{"compound": "rhombohedral ordered Mg0.4Cd0.6S0.2Se0.8(11-20) surface", "space_group": "R3m", "system": "film 4.2 angstroms in thickness", "method": "DFT (LDA)", "ionization potential [eV]": 6.13}
{"compound": "Ruddlesden–Popper NaLaTiO4(100) surface", "system": "film 9.4 angstroms in thickness", "method": "r2SCAN+D3(BJ)", "ionization potential [eV]": 4.98}
{"compound": "Cs2HfCl4Br2", "space_group": "C2/m", "system": "(010) surface, 14.7 Å film", "method": "DFT-PBEsol", "ionization potential [eV]": 6.61}
{"compound": "trigonal GaSiO3(11-20) surface", "space_group": "P-31m", "system": "film 9.4 angstroms in thickness", "method": "DFT-r2SCAN", "ionization potential [eV]": 7.70}